First-principles data

crystal, symmetry, system, method, remark, surface energy [J/m²]
Ca2Cu3Ga, "P6_3/mmc, No. 194", "(10-10) surface, 13.8 Å film", PET-MAD-S 1.6 (machine-learned potential), -, 0.8
Mg7InSn2, "I4/mmm, No. 139", "(100) surface, 9.6 Å film", WC, doubtful: it includes the strain energy of another functional's geometry, 0.6
In5GaP6, C2, "(100) surface, 18.5 Å film", SevenNet-0 (machine-learned potential), -, 0.5
InGa3AlSb5, "Cm, No. 8", "(010) surface, 8.8 Å film", r2SCAN+D3(BJ), doubtful: it includes the strain energy of another functional's geometry, 0.7
TiAuAl, I4mm, "(110) surface, 8.3 Å film", DFT-r2SCAN, -, 1.5
PbCO2Cl, C2/m, "(110) surface, 8.3 Å film", DFT (LDA), doubtful: it includes the strain energy of another functional's geometry, 0.3
ScZrRuIn, "P4mm, No. 99", "(110) surface, 9.1 Å film", DFT-PBEsol, -, 1.7
TaPt4, "I4/m, No. 87", "(101) surface, 13.3 Å film", HISS, doubtful: it includes the strain energy of another functional's geometry, 2.4
HgSn3SbAs, "P2_1/m, No. 11", "(010) surface, 4.1 Å film", DFT-HSE06, doubtful: it includes the strain energy of another functional's geometry, 0.2
orthorhombic IrSi, -, "(110) surface, 7.0 Å film", PET-MAD-S 1.6 (machine-learned potential), -, 2.2
Hf2TiO6, "P4_2/mnm, No. 136", "(001) surface, 18.7 Å film", r2SCAN+D3(BJ), -, 2.4
L12 AgCu3, "Pm-3m, No. 221", "(111) surface, 8.6 Å film", WC, doubtful: it includes the strain energy of another functional's geometry, 1.3